Simulation summary

Q: What does transition-state theory on RPBE with r2SCAN+rVV10's prefactor give for an adsorbed Au monomer on Ir(111) stretched biaxially by 3% (remark: not checked against measurements)?
A: The k_hop per path along the easiest direction (T = 25 °C) is 3.4e+09 s⁻¹, the k_hop per path along the easiest direction (T = 100 °C) is 1.1e+10 s⁻¹ and the k_hop per path along the easiest direction (T = 250 °C) is 4.3e+10 s⁻¹.

Task: estimate the transition-state theory on rev-vdW-DF2 with r2SCAN+rVV10's prefactor result for a single Sn adatom on H-terminated Si(111) (one H per surface Si atom) (remark: the same calculation in r2SCAN+rVV10 missed its lab check on barriers; it has partly or wholly broken a bond of the surface; assumes that the spin changes freely along the path).
Answer: k_hop per path along the easiest direction (T = 25 °C) 0.0031 s⁻¹, k_hop per path along the easiest direction (T = 100 °C) 3.6 s⁻¹, k_hop per path along the easiest direction (T = 250 °C) 11000 s⁻¹ and k_hop per path along the easiest direction (T = 400 °C) 980000 s⁻¹

Task: estimate the transition-state theory on r2SCAN+rVV10 result for an isolated Y atom on Ru(0001) precovered with 1 ML of fcc-site H (remark: this method missed its lab check on barriers; the adatom is metastable, as it's lower once it enters or rearranges the surface).
Answer: k_hop per path along the easiest direction (T = 25 °C) 6900 s⁻¹, k_hop per path along the easiest direction (T = 100 °C) 340000 s⁻¹, k_hop per path along the easiest direction (T = 250 °C) 2.8e+07 s⁻¹ and k_hop per path along the easiest direction (T = 400 °C) 3.3e+08 s⁻¹

Task: estimate the transition-state theory on PBEsol with r2SCAN+rVV10's prefactor result for a single Co atom adsorbed on Ag(111) at a biaxial strain of −3% (remark: not checked against measurements; only a scale, as the barrier is under 3 kT).
Answer: k_hop per path along the easiest direction (T = 25 °C) 2.4e+11 s⁻¹, k_hop per path along the easiest direction (T = 100 °C) 3.7e+11 s⁻¹, k_hop per path along the easiest direction (T = 250 °C) 6e+11 s⁻¹ and k_hop per path along the easiest direction (T = 400 °C) 7.8e+11 s⁻¹